Simulation summary

Pb3 S3 Se2 Sn2 (space group R3m)
functional: r²SCAN
remark: doubtful: the gap is so narrow that the bands may be inverted
hole effective mass (harmonic mean over directions): 0.085 m0

CsAuSe (space group Cmcm)
functional: LDA
hole effective mass (harmonic mean over directions): 0.703 m0

ZrRuBr6 (space group P31m)
functional: LDA
remark: doubtful
hole effective mass (harmonic mean over directions): 6.054 m0

Cd2Be3S3Se2 (space group Imm2)
functional: HSE
remark: doubtful
hole effective mass (harmonic mean over directions): 0.466 m0

ordered CdSn0.5Si0.5P2 (space group I-4)
functional: LDA
hole effective mass (harmonic mean over directions): 0.246 m0

Ag1 As1 Au1 O8 P1 Sr2 (space group Amm2)
functional: r2SCAN+D3(BJ)
hole effective mass (harmonic mean over directions): 1.670 m0
Γ-point frequency of the computational cell's topmost phonon branch: 1001 cm^-1
ΔH_mix relative to Sr2Ag2AsPO8 (Amm2) and Sr2Au2AsPO8 (Amm2): 6.812 meV/atom

Al1 Cu1 F6 (space group R-3)
functional: r²SCAN
remark: doubtful: two programs disagree under PBEsol
hole effective mass (harmonic mean over directions): 5.163 m0

In2 O5 Pb3 Se1 (space group P4/mmm)
functional: mTASK
hole effective mass (harmonic mean over directions): 0.570 m0

Al3 As3 S1 Se2 Si3 (space group P31m)
functional: rVV10
hole effective mass (harmonic mean over directions): 0.310 m0
polycrystalline shear modulus in the Voigt-Reuss-Hill approximation: 19.63 GPa
VRH Young's modulus: 49.42 GPa
Γ-point frequency of the computational cell's topmost phonon branch: 479.2 cm^-1
ΔH_mix relative to AlAsSiS (P3m1) and AlAsSiSe (P3m1): -1.814 meV/atom
Poisson's ratio (Hill): 0.259

Cs2 Ga1 Sc1 Te4 (space group C2)
functional: r²SCAN
hole effective mass (harmonic mean over directions): 1.059 m0

CsRbCdCa2O4 (space group Cm)
functional: LDA
remark: doubtful
hole effective mass (harmonic mean over directions): 2.826 m0

ordered Mg0.5Hg0.5S (space group Pmc21)
functional: SOGGA11
hole effective mass (harmonic mean over directions): 0.705 m0
polycrystalline shear modulus in the Voigt-Reuss-Hill approximation: 16.79 GPa
VRH Young's modulus: 43.38 GPa
Poisson's ratio (Hill): 0.291
polycrystalline longitudinal sound velocity: 3.527 km s⁻¹
polycrystalline shear wave velocity: 1.913 km s⁻¹

ordered Al0.5Ga1.5PBi (space group C2)
functional: mBEEF
remark: doubtful: the gap is so narrow that the bands may be inverted
hole effective mass (harmonic mean over directions): 0.058 m0

F2 Se1 Te1 Y2 (space group C2/m)
functional: EV93
hole effective mass (harmonic mean over directions): 0.389 m0

Ca2 Cd1 I6 (space group C2/m)
functional: LDA
hole effective mass (harmonic mean over directions): 0.559 m0
polycrystalline shear modulus in the Voigt-Reuss-Hill approximation: 8.79 GPa
VRH Young's modulus: 22.49 GPa
Poisson's ratio (Hill): 0.279

Cs3RbS2 (space group P-4m2)
functional: v2-sregTM
hole effective mass (harmonic mean over directions): 2.292 m0

Br1 Cl5 Cs2 Zr1 (space group Cm)
functional: r²SCAN
remark: doubtful
hole effective mass (harmonic mean over directions): 2.851 m0

As1 B5 P3 Sb1 (space group R3m)
functional: LDA
remark: doubtful: the gap is so narrow that the bands may be inverted
hole effective mass (harmonic mean over directions): 0.341 m0

ordered Sn0.125Si0.875C (space group P-4m2)
functional: GFN1-xTB (tight binding)
hole effective mass (harmonic mean over directions): 0.823 m0

Al1 Bi1 O6 Sr2 (space group I4/m)
functional: r²SCAN
remark: doubtful
hole effective mass (harmonic mean over directions): 1.276 m0

Pb4CdHgS4Se2 (space group P1)
functional: WC
hole effective mass (harmonic mean over directions): 0.409 m0

Cs3 F4 Fr3 H2 (space group C2/m)
functional: r2SCAN+D3(BJ)-ATM
hole effective mass (harmonic mean over directions): 8.170 m0

Cd1 Cl6 Ir1 Rb1 (space group P312)
functional: TM
remark: doubtful
hole effective mass (harmonic mean over directions): 2.924 m0

C1 F2 Sc2 (space group P-3m1)
functional: LDA
remark: doubtful
hole effective mass (harmonic mean over directions): 1.045 m0